{"compound": "Na5Er4Si4O16F", "space_group": "I-4", "method": "DFT-r2SCAN", "⟨V_Bader⟩(Na) [Å³]": 8.3, "⟨V_Bader⟩(Er) [Å³]": 12.1, "⟨V_Bader⟩(Si) [Å³]": 2.7, "⟨V_Bader⟩(O) [Å³]": 15.0, "⟨V_Bader⟩(F) [Å³]": 11.3}
{"compound": "Al2Co3Si3", "space_group": "P-1", "method": "DFT-r2SCAN", "⟨V_Bader⟩(Co) [Å³]": 14.9, "⟨V_Bader⟩(Al) [Å³]": 5.7, "⟨V_Bader⟩(Si) [Å³]": 13.4}
{"compound": "Ga2SbP", "space_group": "P-4m2", "method": "r²SCAN+rVV10", "⟨V_Bader⟩(Ga) [Å³]": 17.5, "⟨V_Bader⟩(Sb) [Å³]": 33.8, "⟨V_Bader⟩(P) [Å³]": 27.3}
{"compound": "AsSc2Zr", "space_group": "Cmcm", "method": "DFT-r2SCAN", "⟨V_Bader⟩(Sc) [Å³]": 13.4, "⟨V_Bader⟩(Zr) [Å³]": 25.2, "⟨V_Bader⟩(As) [Å³]": 32.0}
{"compound": "AgCuVO4", "space_group": "Pnma", "method": "r²SCAN+U", "⟨V_Bader⟩(Ag) [Å³]": 17.0, "⟨V_Bader⟩(Cu) [Å³]": 9.7, "⟨V_Bader⟩(V) [Å³]": 7.1, "⟨V_Bader⟩(O) [Å³]": 12.5}
{"compound": "CaY2InO", "space_group": "P4/mmm", "method": "DFT-r2SCAN", "⟨V_Bader⟩(Ca) [Å³]": 14.0, "⟨V_Bader⟩(Y) [Å³]": 18.5, "⟨V_Bader⟩(In) [Å³]": 44.9, "⟨V_Bader⟩(O) [Å³]": 13.9}
{"compound": "PbMnIn2Br6", "space_group": "P21/c", "method": "r²SCAN+U+rVV10", "⟨V_Bader⟩(Pb) [Å³]": 24.8, "⟨V_Bader⟩(Mn) [Å³]": 12.3, "⟨V_Bader⟩(In) [Å³]": 29.7, "⟨V_Bader⟩(Br) [Å³]": 36.2}
{"compound": "I2NpO2Pr", "space_group": "P4mm", "method": "r²SCAN+rVV10", "⟨V_Bader⟩(Pr) [Å³]": 18.6, "⟨V_Bader⟩(Np) [Å³]": 20.2, "⟨V_Bader⟩(O) [Å³]": 12.8, "⟨V_Bader⟩(I) [Å³]": 43.7}
{"compound": "Re2SbO6", "space_group": "C2/c", "method": "DFT-r2SCAN", "⟨V_Bader⟩(Re) [Å³]": 10.2, "⟨V_Bader⟩(Sb) [Å³]": 18.1, "⟨V_Bader⟩(O) [Å³]": 11.7}
{"compound": "GdInPd", "space_group": "P-62m", "method": "DFT-r2SCAN", "⟨V_Bader⟩(Gd) [Å³]": 18.4, "⟨V_Bader⟩(Pd) [Å³]": 24.7, "⟨V_Bader⟩(In) [Å³]": 23.5}
{"compound": "Ba4PdZn", "space_group": "C2/c", "method": "DFT-r2SCAN", "⟨V_Bader⟩(Ba) [Å³]": 44.0, "⟨V_Bader⟩(Pd) [Å³]": 46.0, "⟨V_Bader⟩(Zn) [Å³]": 47.1}
{"compound": "Pt2BrCl", "space_group": "R3m", "method": "r²SCAN+rVV10", "⟨V_Bader⟩(Pt) [Å³]": 17.1, "⟨V_Bader⟩(Br) [Å³]": 25.9, "⟨V_Bader⟩(Cl) [Å³]": 22.9}
{"compound": "MgO6PbTl2", "space_group": "R3", "method": "DFT-r2SCAN", "⟨V_Bader⟩(Tl) [Å³]": 16.2, "⟨V_Bader⟩(Pb) [Å³]": 13.8, "⟨V_Bader⟩(Mg) [Å³]": 4.8, "⟨V_Bader⟩(O) [Å³]": 13.4}
{"compound": "C5HN7", "space_group": "P21/c", "method": "r²SCAN+rVV10", "⟨V_Bader⟩(C) [Å³]": 8.3, "⟨V_Bader⟩(H) [Å³]": 2.2, "⟨V_Bader⟩(N) [Å³]": 16.8}
{"compound": "As3Rb2", "space_group": "Fmmm", "method": "r²SCAN+rVV10", "⟨V_Bader⟩(Rb) [Å³]": 30.1, "⟨V_Bader⟩(As) [Å³]": 37.1}
{"compound": "Ba2AlSi", "space_group": "Amm2", "method": "DFT-r2SCAN", "⟨V_Bader⟩(Ba) [Å³]": 33.0, "⟨V_Bader⟩(Al) [Å³]": 30.4, "⟨V_Bader⟩(Si) [Å³]": 42.8}
{"compound": "S4Zr3", "space_group": "Cmmm", "method": "DFT-r2SCAN", "⟨V_Bader⟩(Zr) [Å³]": 13.4, "⟨V_Bader⟩(S) [Å³]": 24.4}
{"compound": "AsBiK2Yb2", "space_group": "P4mm", "method": "r²SCAN+rVV10", "⟨V_Bader⟩(K) [Å³]": 26.4, "⟨V_Bader⟩(Yb) [Å³]": 21.1, "⟨V_Bader⟩(Bi) [Å³]": 63.9, "⟨V_Bader⟩(As) [Å³]": 54.2}
{"compound": "Ag2Bi2O6Pd", "space_group": "C2/m", "method": "DFT-r2SCAN", "⟨V_Bader⟩(Ag) [Å³]": 26.4, "⟨V_Bader⟩(Bi) [Å³]": 19.8, "⟨V_Bader⟩(Pd) [Å³]": 11.1, "⟨V_Bader⟩(O) [Å³]": 14.2}
{"compound": "Ge2Ru3Sc3Si", "space_group": "P-62m", "method": "DFT-r2SCAN", "⟨V_Bader⟩(Sc) [Å³]": 10.1, "⟨V_Bader⟩(Ru) [Å³]": 19.9, "⟨V_Bader⟩(Ge) [Å³]": 20.2, "⟨V_Bader⟩(Si) [Å³]": 11.3}
{"compound": "DyP2Pt8", "space_group": "C2/m", "method": "DFT-r2SCAN", "⟨V_Bader⟩(Dy) [Å³]": 15.1, "⟨V_Bader⟩(Pt) [Å³]": 17.6, "⟨V_Bader⟩(P) [Å³]": 11.1}
{"compound": "Hf2P4Pd4Ti", "space_group": "Pm", "method": "DFT-r2SCAN", "⟨V_Bader⟩(Hf) [Å³]": 12.8, "⟨V_Bader⟩(Ti) [Å³]": 10.1, "⟨V_Bader⟩(Pd) [Å³]": 17.0, "⟨V_Bader⟩(P) [Å³]": 18.3}
{"compound": "O6RhRuTa", "space_group": "P42nm", "method": "DFT-r2SCAN", "⟨V_Bader⟩(Rh) [Å³]": 11.5, "⟨V_Bader⟩(Ru) [Å³]": 10.8, "⟨V_Bader⟩(Ta) [Å³]": 9.1, "⟨V_Bader⟩(O) [Å³]": 11.2}
{"compound": "CaCu3O12V4", "space_group": "R-3", "method": "r²SCAN+U", "⟨V_Bader⟩(Ca) [Å³]": 10.6, "⟨V_Bader⟩(Cu) [Å³]": 9.4, "⟨V_Bader⟩(V) [Å³]": 6.7, "⟨V_Bader⟩(O) [Å³]": 10.7}